First-principles data

crystal	functional	result
Si0.78125Ge0.21875/Si0.3125Ge0.6875 interface grown on Si0.75Ge0.25(001)	HSE06 + spin-orbit coupling	conduction band offset ΔEc (positive if lower in the first layer) 0.223 eV; valence band offset ΔEv (positive if lower in the second layer) -0.476 eV; calculated bandgap of the first layer 1.02 eV; calculated bandgap of the second layer 0.771 eV
film of cubic tantalum nitride (100) on orthorhombic beryllium silicon nitride (010)	r²SCAN+rVV10	smallest cross-interface atomic separation 1.72 Å; interfacial dipole shift -1.24 eV